Simulation summary

* Pb2SnSe2Te [P-3m1], Bi substituting for Te, 1 in 4: hybrid DFT (HSE06) (remark: doubtful) substitution energy E_sub 1.75 eV
* W2RuNi [P4/mmm, no. 123], Pd atom occupying a Ni lattice site (PdNi), substituted fraction x = 1/8: SOGGA substitution energy E_sub 0.10 eV
* ε-Co3N, O atom occupying a N lattice site (ON), substituted fraction x = 1/6: DFT (r2SCAN) (remark: doubtful) substitution energy E_sub -1.25 eV
* PdSi2P3 [Imm2, no. 44], As atom occupying a P lattice site (AsP) (next to 2 Pd and 2 Si), substituted fraction x = 1/15: DFT (r2SCAN) substitution energy E_sub 0.33 eV
* Sc2InAl3N6 [Pmm2, no. 25], P atom occupying a N lattice site (PN) (next to 4 Al and 2 In), substituted fraction x = 1/24: hybrid DFT (HSE06) (remark: doubtful: it includes the strain energy of another functional's geometry) substitution energy E_sub 3.63 eV
* CrB4 [Immm, no. 71], N atom occupying a B lattice site (NB), substituted fraction x = 1/24: hybrid DFT (HSE06) (remark: doubtful: it includes the strain energy of another functional's geometry) substitution energy E_sub 2.71 eV
* LaScGa6 [P4/mmm, no. 123], Sn atom occupying a Ga lattice site (SnGa) (next to 8 Ga and 4 La), substituted fraction x = 1/24: hybrid DFT (HSE06) substitution energy E_sub 0.06 eV
* MgZrNb2O8 [P2, no. 3], Y atom occupying a Zr lattice site (YZr), substituted fraction x = 1/4: hybrid DFT (HSE06) substitution energy E_sub 2.95 eV